DFT results

r²SCAN+rVV10 run on a-SiC:H with 42 at.% H (modeled as Si40C44H60), reaction Si-H + NH3 → Si-NH2 + H2 of one molecule with one Si-H bond, at one 1.5 Å bond picked for a low product, with the attacked Si bonded to 1 H and 3 C, and the leaving H to 1 Si, with the molecule beside it, before it reacts (remark: the glass is a bond-switching model; other bonds change too) finished: distance from the attacked Si to the leaving H = 1.50 Å, distance from the attacked Si to the molecule's N = 3.29 Å, distance from the molecule's N to the transferred H = 1.02 Å, distance from the leaving H to the transferred H = 2.75 Å
r²SCAN+rVV10 run on a-Si:H with 10 at.% H (H12Si108 model), reaction Si-H + H2O → Si-OH + H2 of one molecule with one Si-H bond, at one 1.5 Å bond picked for a low transition state, with the attacked Si bonded to H at 1.50, Si at 2.30, Si at 2.32 and Si at 2.32 Å, and the leaving H to 1 Si, with the molecule beside it, before it reacts (remark: a learned potential made the glass) finished: distance from the attacked Si to the leaving H = 1.50 Å, distance from the attacked Si to the molecule's O = 4.01 Å, distance from the molecule's O to the transferred H = 0.97 Å, distance from the leaving H to the transferred H = 3.47 Å
r²SCAN+rVV10 run on hydrogenated amorphous silicon nitride (SiN:H) with 20% H (modelled as Si44N62H26), reaction Si-H + H2S → Si-SH + H2 of one molecule with one Si-H bond, at one 1.48 Å bond picked as typical, with the attacked Si bonded to 2 H and 2 N, and the leaving H to 1 Si, with the molecule beside it, before it reacts (remark: the glass is a bond-switching model; other bonds change too) finished: distance from the attacked Si to the leaving H = 1.48 Å, distance from the attacked Si to the molecule's S = 3.37 Å, distance from the molecule's S to the transferred H = 1.36 Å, distance from the leaving H to the transferred H = 2.29 Å
r²SCAN+rVV10 run on a-SiCN:H with 39 at.% H (modeled as Si36N22C28H54), reaction Si-H + H2 → Si-H + H2 of one molecule with one Si-H bond, at one 1.48 Å bond picked for a low transition state, with the attacked Si bonded to 1 H and 3 C, and the leaving H to 1 Si, at the transition state (remark: the glass is a bond-switching model; other bonds change too; the highest of 2 saddles) finished: distance from the attacked Si to the leaving H = 1.96 Å, distance from the attacked Si to the molecule's attacking H = 2.79 Å, distance from the molecule's attacking H to the transferred H = 1.31 Å, distance from the leaving H to the transferred H = 0.82 Å